Simulation summary

At the DFT-HSE06 level, NiSiO3 (R-3) (-2.25% uniaxial strain along [0001], other dimensions held) shows a nearest-neighbor distance averaged over all atoms of 1.798 angstrom, a minimum distance from Si to its nearest neighbors of 1.751 angstrom and a maximum first-shell bond length around silicon of 1.812 angstrom. At the DFT-r2SCAN level, WC-type tungsten mononitride ([0001], [1-100] shear strain component = +0.75%) shows a nearest-neighbor distance averaged over all atoms of 2.183 angstrom, a minimum distance from N to its nearest neighbors of 2.183 angstrom and a maximum first-shell bond length around nitrogen of 2.200 angstrom. According to DFT-r2SCAN, rhombohedral TlNaSe2 (R3m, #160) (constrained to the NaInSe2 lattice) has a nearest-neighbor distance averaged over all atoms of 2.864 angstrom and a Tl-site bond length averaged over the 6 nearest neighbours of 2.823 angstrom. At the DFT-HSE06 level, orthorhombic Cd2SnO4 (dicadmium stannate) (Pbam, #55) (biaxially strained by +2.4% in the (100) plane, cell otherwise fixed) shows a nearest-neighbor distance averaged over all atoms of 2.135 angstrom, a minimum distance from Cd to its nearest neighbors of 2.255 angstrom and a maximum first-shell bond length around cadmium of 2.592 angstrom. According to DFT-r2SCAN, NbN (Cm) (on the lattice of WN) has a nearest-neighbor distance averaged over all atoms of 2.091 angstrom and a Nb-site bond length averaged over the 5 nearest neighbours of 2.119 angstrom. At the DFT-HSE06 level, monoclinic GaIn3P3As (Cm, #8) (biaxially strained by +2.4% in the (001) plane, cell otherwise fixed) shows a nearest-neighbor distance averaged over all atoms of 2.521 angstrom, a minimum distance from In to its nearest neighbors of 2.564 angstrom and a maximum first-shell bond length around indium of 2.665 angstrom. According to DFT-r2SCAN, FrCdCl3 (Pm-3m) (+2.25% shear strain between [110] and [001]) has a nearest-neighbor distance averaged over all atoms of 2.855 angstrom, a minimum distance from Cd to its nearest neighbors of 2.642 angstrom and a maximum first-shell bond length around cadmium of 2.643 angstrom. At the DFT-HSE06 level, rock-salt InN (Fm-3m) (+3% uniaxial strain along [110], other dimensions held) shows a nearest-neighbor distance averaged over all atoms of 2.319 angstrom, a minimum distance from In to its nearest neighbors of 2.319 angstrom and a maximum first-shell bond length around indium of 2.354 angstrom.